{"formula": "AuPO3", "sg": "R32", "xc": "PBE", "heat of formation [eV per atom]": -1.4}
{"formula": "lead fluorobromide (PbBrF)", "sg": "P4/nmm", "xc": "HSE06", "theoretical band gap E_g [eV]": 3.5}
{"formula": "potassium palladium carbide (K2PdC2)", "sg": "P-3m1", "xc": "DD-RSH-CAM with spin-orbit coupling", "theoretical lowest direct band-to-band transition energy minus band gap in DD-RSH-CAM [eV]": 0.05}
{"formula": "KSiBO4", "sg": "Cm", "xc": "DD-r2SCANH", "theoretical band gap E_g [eV]": 9.3}
{"formula": "strontium cobalt uranium oxide (Sr2CoUO6)", "sg": "P21/c", "xc": "r2SCAN+U", "theoretical direct gap E_g^dir [eV]": 1.83}
{"formula": "Ca-Au-Hg compound Ca4AuHg3", "sg": "P4/mmm", "xc": "r2SCAN", "magnetic moment [μB/atom]": 0.0}
{"formula": "CuCr2Se3Cl", "sg": "R-3m", "xc": "r2SCAN+rVV10", "largest atomic magnetic moment [μ_B]": 2.91, "magnetization [T]": 0.50, "magnetic energy difference ΔE = E_other − E_FM (lowest-energy other order) [meV per magnetic atom]": 12, "measured": "CuCr2Se3Cl (spinel, Fd-3m): saturation moment per atom = 0.629 μB"}
{"formula": "Fe-Co-Be compound FeCo2Be", "sg": "P4/mmm", "xc": "r2SCAN", "bulk modulus K [GPa]": 187}
{"formula": "PbThO3", "sg": "Pm-3m", "xc": "r2SCAN", "heat of formation [eV per atom]": -2.5}
{"formula": "Ca2CeYO5", "sg": "Cmcm", "xc": "r2SCAN+U", "remark": "the magnetic order is undecided", "largest atomic magnetic moment [μ_B]": 0.93, "magnetization [T]": 0.09, "magnetic energy difference ΔE = E_other − E_FM (lowest-energy other order) [meV per magnetic atom]": 0.0}
{"formula": "KFeCr2Se4", "sg": "R-3m", "xc": "r2SCAN", "theoretical band gap E_g [eV]": 0.0}
{"formula": "foordite (tin niobate)", "xc": "PBE", "crystal density [g/cm3]": 5.49, "formation energy with respect to competing phases [meV atom⁻¹]": -18, "cohesive energy E_c [eV per atom]": 6.36}
{"formula": "boron oxyfluoride (BOF)", "sg": "P63", "xc": "r2SCAN", "crystal density [g/cm3]": 2.47, "formation energy with respect to competing phases [meV atom⁻¹]": 67, "cohesive energy E_c [eV per atom]": 6.00}
{"formula": "α-beryllium bromide", "xc": "HSE06", "theoretical direct gap E_g^dir [eV]": 6.65}
{"formula": "barium iron aluminum hydride (Ba2Fe2Al2H13)", "sg": "P312", "xc": "r2SCAN", "magnetic moment [μB/atom]": 0.0}
{"formula": "calcium gallium arsenide (CaGa4As4)", "sg": "P-3m1", "xc": "PBE", "atomic volume [Å³ per atom]": 24}
{"formula": "Mn3Co6Ge2As", "sg": "Immm", "xc": "r2SCAN", "crystal density [g/cm3]": 8.84, "formation energy with respect to competing phases [meV atom⁻¹]": 9, "cohesive energy E_c [eV per atom]": 4.31, "electronic density of states at the Fermi level N(E_F) [per eV per atom]": 0.25}
{"formula": "Zr-Co-Cu-Sn compound Zr3Co5CuSn3", "sg": "P3m1", "xc": "r2SCAN", "crystal density [g/cm3]": 8.78, "formation energy with respect to competing phases [meV atom⁻¹]": 33, "cohesive energy E_c [eV per atom]": 4.88, "electronic density of states at the Fermi level N(E_F) [per eV per atom]": 0.22}
{"formula": "α-quartz silica", "sg": "P3121", "xc": "PBE", "crystal density [g/cm3]": 2.49, "formation energy with respect to competing phases [meV atom⁻¹]": 10, "cohesive energy E_c [eV per atom]": 6.38, "measured": "density = 2.65 g/cm³ (β-quartz (low-temperature, trigonal), 298 K), cohesive energy = 434 kcal/mol (quartz)"}
{"formula": "BaSrAt4", "sg": "Pm", "xc": "r2SCAN+rVV10", "magnetic moment [μB/atom]": 0.0}
{"formula": "tin selenohypodiphosphate (Sn2P2Se6)", "sg": "P21/c", "xc": "r2SCAN+rVV10", "crystal density [g/cm3]": 4.97, "formation energy with respect to competing phases [meV atom⁻¹]": 12, "cohesive energy E_c [eV per atom]": 3.32, "measured": "density = 5.056 g/cm³ (single crystal, calculated from X-ray cell)"}
{"formula": "matlockite-type strontium fluorobromide", "xc": "r2SCAN", "atomic volume [Å³ per atom]": 22}
{"formula": "Ni6BP2", "sg": "I4/mmm", "xc": "r2SCAN", "atomic volume [Å³ per atom]": 11}
{"formula": "tungsten iron cobalt hydride (WFeCo2H)", "sg": "P4/mmm", "xc": "r2SCAN", "theoretical band gap E_g [eV]": 0.0}
{"formula": "LiOH", "sg": "Ama2", "xc": "r2SCAN+rVV10", "theoretical direct gap E_g^dir [eV]": 5.32}
{"formula": "Zr5Tl3", "sg": "I4/mcm", "case": "no spin", "xc": "r2SCAN", "heat of formation [eV per atom]": -0.2}
{"formula": "Rb2Co3F12", "sg": "P-1", "xc": "r2SCAN+U", "crystal density [g/cm3]": 3.63, "formation energy with respect to competing phases [meV atom⁻¹]": 31}
{"formula": "Cu2BeO3", "sg": "P-4m2", "xc": "r2SCAN", "atomic volume [Å³ per atom]": 9}
{"formula": "niobium molybdenum chloride (NbMoCl6)", "sg": "C2", "xc": "r2SCAN+U", "largest atomic magnetic moment [μ_B]": 2.08, "magnetization [T]": 0.06}
{"formula": "H4P3O2Cl7", "sg": "P1", "xc": "r2SCAN+D4", "theoretical direct gap E_g^dir [eV]": 4.15}
{"formula": "scandium iridium germanide (Sc2Ir3Ge)", "sg": "P63/mmc", "xc": "r2SCAN", "atomic volume [Å³ per atom]": 16}
{"formula": "barium strontium mercury oxide (BaSrHg2O4)", "sg": "R-3m", "xc": "an optimally tuned hybrid (PBE-based, with a spin-orbit correction)", "theoretical direct–fundamental bandgap difference (optimally tuned hybrid functional) [eV]": 0.01}